Simulation summary

pristine Ir(111), surface Ir atom (bonded to 9 Ir, and to W of the adsorbate; 0.1 Å above the adsorbate-free surface's top heavy atom) beside intact adsorbed W(NtBu)2(NMe2)2, adsorbed at an areal density of 0.63/nm² by r²SCAN+rVV10 => minimum Ir–Ir bond length 2.66 Å, largest bond length d(Ir–Ir) 2.90 Å, Ir–W bond length to the adsorbate 2.61 Å